Calculated properties

## cleavage of the Si–Si bond in the Si cluster model Si(OH)3-SiF3 by aqueous F⁻, extra explicit waters: 3, etchant: 1 M, mechanism: associative
LC-ωPBE-D3(BJ)/SMD//B3LYP-D4 results
remark: this method missed its lab check
Gibbs energy of the product complex relative to the separated reactants (25 °C): -72.6 kJ/mol